DD-RSH-CAM run on ordered Ge0.25Si0.75 (P-4m2), Cd-for-Si substitution (Cd_Si), an ordered alloy, on the 2g site with 2 Si + 2 Ge neighbours at a mean 2.38 Å (remark: a further charge may be stable; this method missed its lab check) finished: maximum stable charge state = 0.00 e
r²SCAN with HSE06 band edges run on GaN, As-for-N substitution (As_N) (remark: a charge may not be stable) finished: maximum stable charge state = 2 e
DFT-HSE06 run on substitutional Pb on the W site in freestanding 2H-WS2 monolayer (remark: a further charge may be stable) finished: highest stable charge state = 1 e, lower limit of the stable charge-state range = -2 e
r²SCAN with HSE06 band edges run on GaP, Cl interstitial (Cl_i) (remark: a lower state may be missing) finished: maximum stable charge state = 1 e, lower limit of the stable charge states = -1 e
DFT-HSE06 run on wurtzite AlN (P63mc), interstitial Pd (remark: a lower state may be missing; a charge may not be stable; this method missed its lab check) finished: maximum stable charge state = 3 e, lower limit of the stable charge states = -2 e
r²SCAN with HSE06 band edges run on HfO2 (Pca21), interstitial P (remark: a lower state may be missing) finished: maximum stable charge state = 5 e, lower limit of the stable charge states = -3 e
r²SCAN with HSE06 band edges run on Ge, substitutional Cr atom (Cr_Ge) (remark: a further charge may be stable; this method missed its lab check) finished: maximum stable charge state = 0.00 e, lower limit of the stable charge states = -1 e
DFT-HSE06 run on ZnO, H-for-O substitution (H_O) (remark: this method missed its lab check) finished: maximum stable charge state = 1 e, lower limit of the stable charge states = 0.00 e